| compound | symmetry | system | method | result |
|---|---|---|---|---|
| ReRu | R-3m | - | LAK | calculated E_gap 0.00 eV |
| MnRuCo2Pb2 | P-3m1 | [1-100] axis strained uniaxially by +0.75% | GGA-PBE | lattice parameter a 4.432 Å; unit-cell parameter c 5.657 Å; D_calc 11.93 g/cm³; ⟨dNN⟩ 2.677 Å; minimum first-shell distance around Pb 2.635 Å; first-shell Pb bond distance (max.) 3.067 Å |